First-principles data

At the r2SCAN+rVV10 level, LiCl2 (P-1) shows a first-neighbor distance r(Cl–Cl) of 2.04 angstrom and a first-neighbor distance r(Li–Cl) of 2.39 angstrom. According to r2SCAN shifted to the HSE06 gap with spin–orbit coupling, PbAl2Se4O12 (P1) has a static refractive index n(0) of 1.92, a high-frequency dielectric constant ε_∞ of 3.68, a refractive index at 589 nm of 1.96, a long-wavelength refractive-index anisotropy of 0.117, an optical anisotropy Δn (589 nm) of 0.126 and a reciprocal dispersive power of 33. According to r2SCAN shifted to the HSE06 gap, CuAgP2S6 (C2/c) has a static refractive index n(0) of 2.62, a high-frequency dielectric constant ε_∞ of 6.86, a refractive index at 589 nm of 2.87, a long-wavelength refractive-index anisotropy of 0.102, an optical anisotropy Δn (589 nm) of 0.109 and an optical absorption edge at 1 μm⁻¹ (direct transitions only) of 2.71 eV. At the r2SCAN+rVV10 level, MgBaGeS4 (P21/m) shows a first-neighbor distance r(Ge–S) of 2.17 angstrom, a first-neighbor distance r(Mg–S) of 2.45 angstrom and a first-neighbor distance r(Ba–S) of 3.18 angstrom.